- monoclinic zirconium dioxide (space group P21/c), substitutional As on the O site (As_O), on O bonded to 4 Zr at 2.21 Å on average, magnetization 0 μB per cell at charge +5 and 1 μB per cell at charge +4, not the lowest-energy form at charge +5: HSE06 (remark: it has rearranged away from the named sites; one charge is never the lowest (negative U); an unsure charge correction; the carrier changes its orbital on the way; one vibration describes it poorly; the host also self-traps holes; such barriers missed their lab check, and real ones can be far lower) Eb,p (classical, CC diagram, q = +4 before capture) 0.02 eV, hole capture barrier from Marcus theory (initial charge state +4) 0.01 eV
- amorphous indium zinc oxide with an atomic In:Zn ratio of 1:5, O atom (bonded to 4 Zn; 3.05 Å from the defect) at an O vacancy (charge +2; the missing O was bonded to 4 Zn; nearest metals Zn at 2.2 Å, Zn at 2.2 Å, Zn at 2.3 Å, Zn at 2.6 Å and In at 2.9 Å): LAK on r2SCAN geometries (remark: such values missed their lab check; a learned potential made the glass) nuclear quadrupole coupling constant C_Q of ¹⁷O 4.10 MHz
- amorphous indium gallium zinc oxide with an atomic ratio of In:Ga:Zn = 10:1:1, O atom (bonded to 3 In and 1 Zn; 2.71 Å from the defect) at an O vacancy holding one H (charge -1; as H on metal; the missing O was bonded to 4 In; nearest metals In at 1.7 Å, In at 1.9 Å, In at 2.6 Å, In at 2.6 Å and In at 4.0 Å): r2SCAN (remark: not checked against measurements; a learned potential made the glass; it may ionize in a larger cell; metals trap two of the electrons, and in HSE06 such forms are almost never as stable as charge +1; without the cell's charged background, about 0.2 eV higher per unit of positive charge; with the core hole its sign may differ) O 1s binding energy shift in the initial-state approximation, relative to the O mean in the pristine film 0.39 eV, defect-induced initial-state shift in the O 1s binding energy of the same atom -0.17 eV
- C-type yttria, vacancy-N pair (V_Y–N_O), charge +1, spin 1/2, on the Y site with 6 O at a mean 2.28 Å, about C1 symmetry, nucleus: O with 4 Y at 2.23 to 2.33 Å, 3.14 Å from the atom with the most spin: HSE06 principal component of A(¹⁷O) with the smallest absolute value -0.79 MHz, intermediate-magnitude principal value of the ¹⁷O hyperfine tensor -0.80 MHz, oxygen-17 hyperfine interaction tensor eigenvalue farthest from zero -4.20 MHz, core spin-polarisation contribution to A_iso(¹⁷O) 0.72 MHz
- CH4 on Ge(111) whose top Ge atoms each carry one H, adsorbed as the whole molecule, 0.80 per square nanometre: rev-vdW-DF2//r2SCAN+rVV10 (remark: not checked against measurements) energy of adsorption, negative when adsorption is favorable -0.09 eV
- single Cu atom adsorbed at the B step edge (triangular microfacet) of Pd(111): transition-state theory on RPBE with PBEsol's prefactor (remark: the same calculation in r2SCAN+rVV10 missed its lab check on barriers; the slab's magnetism may be an artefact) hop frequency per pathway for crossing the descending step at 25 °C 16000 s⁻¹, hop frequency per pathway for crossing the descending step at 100 °C 700000 s⁻¹, hop frequency per pathway for crossing the descending step at 250 °C 5.2e+07 s⁻¹, hop frequency per pathway for crossing the descending step at 400 °C 5.7e+08 s⁻¹
- C (space group Fd-3m), interstitial C, charge +1, D2 but nearly D2d symmetry, local vibrational mode: the 2nd highest of 2: RPBE at r2SCAN's lattice mode frequency (harmonic) 1517 cm⁻¹
- 4H-silicon carbide, Cl-B pair (Cl_C–B_C), 4H polytype, charge +1, spin 1/2, on the hexagonal site of C and the quasi-cubic site of C, about Cs symmetry, nucleus: Si with 4 C at 1.88 to 1.91 Å and 1 Si at 2.62 Å, 2.62 Å from the atom with the most spin, mean of 2 alike: DD-PBE0 on HSE06 geometries N↑ − N↓ in the atom's Voronoi cell 0.053 electrons
- clean GaAs(111)A-(2×2) surface, neutral Sb atom on As's site, in-plane supercell area 1.66 nm²: rev-vdW-DF2//r2SCAN+rVV10 (remark: r2SCAN+rVV10 missed its lab check) ΔE_seg(6→2, 4-fold site), negative = favourable -0.12 eV, energy of segregation from the sixth to the second atomic layer at a threefold site, negative when favourable -0.24 eV, segregation energy from layer 6 to layer 4, negative if favorable -0.06 eV
- θ-Al2O3 (space group C2/m), Hf on Al's site next to Hf on Al's site, charge +1, spin 1/2, on the Al site with 6 O at a mean 1.93 Å and the Al site with 6 O at a mean 1.93 Å, about Cs symmetry, nucleus: Hf with 6 O at 2.02 to 2.15 Å, part of the defect and with the most spin, mean of 2 alike: DD-PBE0 on HSE06 geometries (remark: hardly checked against measurements for such a metal; the orbital term is left out, and may be large; the isotropic part lacks core polarization) isotropic hyperfine coupling constant of ¹⁷⁷Hf -44.4 MHz, ¹⁷⁷Hf anisotropic hyperfine parameter b (A∥ = a + 2b) -10.7 MHz
- interstitial Zn near the interface of amorphous SiO2 on amorphous InGaZnO4 (model 2), 0.7 Å into the amorphous SiO2 from interface 1, bonded to 4 O at charge +2, bonded to 4 O at charge 0: r2SCAN (remark: one site in one model; includes a wider rearrangement of the stack; the same calculation in HSE06 missed its lab check) effective correlation energy U_eff at charge state +1 -1.32 eV
- hexagonal ruthenium (space group P63/mmc), Ni_Ru + O_i defect complex, 96 atoms in the defect-free supercell: r2SCAN (remark: not checked against measurements; only an order of magnitude, with no vibrational entropy) log10 of the equilibrium association constant K = [XY]/([X][Y]) in dilute solution at 100 °C (pair and free-solute concentrations per host atom) 10.1, log10 of the equilibrium association constant K = [XY]/([X][Y]) in dilute solution at 400 °C (pair and free-solute concentrations per host atom) 5.6
- hydrogen interstitial (H_i) in a-In-Hf-Zn-O with In:Hf:Zn = 3:1:2, total charge +1, hydroxyl O with neighbours Zn (2.04 Å) and Hf (2.08 Å), 1.62 Å between H and the next O: r2SCAN (remark: a learned potential made the glass; this method's wavenumbers just missed their lab check) calculated harmonic O-H stretch frequency 2875 cm⁻¹, length of the O–H bond 1.007 angstrom, q_Bader(H) 0.62 e
- a 4-atom Sb cluster on bare TaC(100), unreacted with the surface: RPBE (remark: the same calculation in r2SCAN+rVV10 missed its lab check) flat-lying to heaped or upright conversion energy 0.72 eV
- PtF2/Pt(111): rev-vdW-DF2 (remark: this method missed its lab check) Ead (negative = bound) -2.78 eV, E_f [reference phases: Pt(s), HF(g), H2(g)] 1.80 eV
- N(CH3)2(ads) → CH3NCH2(ads) + H(ads) on Si-terminated Mo5Si3(110): r2SCAN+rVV10//rev-vdW-DF2 (remark: not checked against measurements) ΔrE for separately adsorbed species -0.34 eV
- gas-phase reaction Cu(Me-amd) + OH → Cu(CH3NC(CH2)NCH3) + H2O, Me-amd: N,N'-dimethylacetamidinate: transition-state theory with Eckart tunneling on PBE0-D3(BJ)//ωB97X-D3(BJ) (remark: not checked against measurements; in ωB97M-V at 300 °C it's limited by collisions, so only an upper bound; overstated, as the saddle lies below the reactants; the pair may be trapped as a complex) log10(k∞/cm³ molecule⁻¹ s⁻¹) at 100 °C -9.2, log10(k∞/cm³ molecule⁻¹ s⁻¹) at 200 °C -9.2, log10(k∞/cm³ molecule⁻¹ s⁻¹) at 300 °C -9.2, log10(k∞/cm³ molecule⁻¹ s⁻¹) at 400 °C -9.2
- clean Si(001)-2×1 with a top layer of P, neutral In atom on Si's site, A_cell = 2.36 nm²: r2SCAN+rVV10 (remark: its k-points omit Γ, so the gap may be too wide) highest occupied level of the slab (with In in the fourth atomic layer (under a dimer row), relative to vacuum) -5.75 eV, lowest unoccupied level of the slab (with In in the fourth atomic layer (under a dimer row), relative to vacuum) -5.61 eV, highest occupied level of the slab (with In in the sixth atomic layer, relative to vacuum) -5.78 eV, lowest unoccupied level of the slab (with In in the sixth atomic layer, relative to vacuum) -5.67 eV
- reaction NiCp(NO)* → Ni(NO)* + (Cp)* on Si-terminated NiSi2(111) precovered with 7.8 H per nm², slab cell with a surface area of 1.15 nm²: harmonic transition-state theory on r2SCAN+rVV10//rev-vdW-DF2 (remark: the same calculation in rev-vdW-DF2 missed its lab check on clean surfaces' barriers; the layer rearranges into a higher form than its reference, and a lower one may exist; the path may rise further; only an estimate, as no saddle converged; may be too fast, as any rise to the separated fragments isn't counted) log10 k_fwd (s⁻¹) at 200 °C -2.3, log10 k_fwd (s⁻¹) at 300 °C 0.4, log10 k_fwd (s⁻¹) at 400 °C 2.3, log10 of the probability of reaction per impinging gas molecule at 300 °C, provided the layer does not block it -11.4
- OsAl (space group Pm-3m), Rh migration by the vacancy mechanism, on Os's site, paired with a vacancy of Os: r2SCAN rhodium Bader net charge in the minimum-energy state -1.91 e, magnetic moment of Rh in the lowest-energy state 0 Bohr magnetons, defect relaxation volume in the ground state -2.2 Å³, minimum Rh-Al distance in the ground state 2.59 angstrom, minimum Rh-Os distance in the ground state 2.99 angstrom
- adsorbed SOCl2 on a bare monoclinic HfO2 (-111) surface, coverage 0.76 per nm², reacted: split into SOCl (on Hf and O) and Cl (on Hf), 1 S-Cl bond opened: HSE06-D3//r2SCAN+rVV10 (remark: not checked against measurements; other products may be lower) energy of reactive adsorption from the gas phase, negative for exothermic adsorption -3.24 eV
- ferroelectric orthorhombic (Pca2_1) HfO2(001) sandwiched between short-circuited Si-terminated WSi2(001) electrodes, 8 cation planes thick, tetragonal WSi2 strained to fit the film, abrupt single-domain model, polarization counted from cubic fluorite, polarized from bottom to top, with one O moved from the film's outermost layer into the electrode at the bottom interface, one per 52 Å², neutral cell, planes counted from the interface that the polarization points away from: r2SCAN+rVV10 (remark: not checked against measurements) layer-projected DOS at the Fermi energy, cation layer 7 0.0066 per eV per cation, layer-projected DOS at the Fermi energy, cation layer 8 0.083 per eV per cation
- germanium dangling bond back-bonded to three germanium atoms near the interface of GeO2 with Ge(001), 1.5 Å into the Ge from interface 2, total charge 0, reaction: Ge• + HCl → Ge-Cl + H: HISS (remark: one path at one site in one model; the released atom ends up bonded, not free; an end point may not be fully relaxed; the path dips below its start; the reactants have a lower arrangement; not checked against measurements) energy of the initial state with respect to the neutral dangling bond plus free HCl 1.32 eV
- hexagonal palladium silicide (space group P-62m), boron trapped by the palladium vacancy, lowest-energy Pd site, B coordinated by 2 Si and 4 Pd, vacancy formation energy included, B from B2H6 releasing H2, Pd referenced to the pure element: PBEsol on rescaled r2SCAN geometries (remark: not checked against measurements; a site further from the vacancy may bind it more) heat of solution without zero-point correction 2.82 eV, solution energy E_sol with r²SCAN ZPE 2.47 eV